Within PET-OMat-S (machine-learned potential), Al3CuAg2 [Cmmm] is found to have a bulk modulus of 90 GPa. WTa2GeSi5 [C2] was studied in PET-OMat-S (machine-learned potential), where its bulk modulus equals 186 GPa. Within PET-MAD-S 1.6 (machine-learned potential), Ca4AsSe2Cl [I4/mmm] is found to have a bulk modulus of 44 GPa. Within DFT (PBEsol), TaAs [I41md] (at 8 GPa) is found to have a bulk modulus of 225 GPa. Bi4Ir4TeSe3 [R3] was studied in optB88-vdW, where its bulk modulus equals 107 GPa. Within hybrid DFT (HSE06), InWTi2 [P4/mmm] is found to have a bulk modulus of 150 GPa. Within rVV10, In2Si2TeS5 [Cm] is found to have a bulk modulus of 33 GPa. AuYOS [Cmme] was studied in MACE-MPA-0+D3(BJ) (machine-learned potential), where its bulk modulus equals 90 GPa. Within BEEF-vdW, ZnCd2MgTe4 [Cm] is found to have a bulk modulus of 34 GPa. SnGa2ZnAs4 [I-42m] was studied in PET-OMat-S (machine-learned potential), where its bulk modulus equals 55 GPa. Within SevenNet-0 (machine-learned potential), Sr5BaO2S4 [Cm] is found to have a bulk modulus of 54 GPa. Within DFT (PBEsol), Zn2SO [Pm] is found to have a bulk modulus of 104 GPa. Within rVV10, HfSn3S3Se5 [P3m1] is found to have a bulk modulus of 35 GPa. Within PET-OMAD-S (machine-learned potential), IrAl7 [Cmmm] is found to have a bulk modulus of 113 GPa. GaRuMg [Pmmm] was studied in DFT (PBEsol), where its bulk modulus equals 108 GPa. Within SevenNet-0 (machine-learned potential), Al2SrO4 [P21/m] is found to have a bulk modulus of 137 GPa. Within DFT (PBEsol), Hf5ZrRh4Cu2 [I4/mmm] is found to have a bulk modulus of 173 GPa. Sn5SeTe4 [C2/m] was studied in PET-OMat-S (machine-learned potential), where its bulk modulus equals 40 GPa. Within DFT (PBEsol), TlScGeCl6 [P312] is found to have a bulk modulus of 19 GPa. Within BEEF-vdW, In5SnBiSb2Te [P1] is found to have a bulk modulus of 29 GPa. Within MACE-MPA-0 (machine-learned potential), Hg3ZnS2Se2 [C2] is found to have a bulk modulus of 47 GPa. Within PET-OMAD-S (machine-learned potential), Si6CSn4Ge [P1] is found to have a bulk modulus of 74 GPa. TiV6Ga [Amm2] was studied in DFT (PBEsol), where its bulk modulus equals 175 GPa. Bi2InTl3Ba4As2 [Cm] was studied in MACE-MPA-0+D3(BJ) (machine-learned potential), where its bulk modulus equals 32 GPa. Within DFT (PBEsol), In2Ag6CaSr3 [Pm] is found to have a bulk modulus of 50 GPa. MoVNb2 [F-43m] was studied in DFT (PBEsol), where its bulk modulus equals 208 GPa. WHfGeSi3 [P4mm] was studied in DFT (PBEsol), where its bulk modulus equals 174 GPa. Within DFT (PBEsol), Cu2YLaGe2 [P-3m1] is found to have a bulk modulus of 92 GPa. Within DFT (PBEsol), Ti3Ir [Fm-3m] is found to have a bulk modulus of 184 GPa. VGeP [P4/nmm] was studied in hybrid DFT (HSE06), where its bulk modulus equals 168 GPa. Within DFT (PBEsol), Nb4Ta [I4/mmm] is found to have a bulk modulus of 187 GPa. Co2LaMgP2 [P-3m1] was studied in HSEsol, where its bulk modulus equals 136 GPa.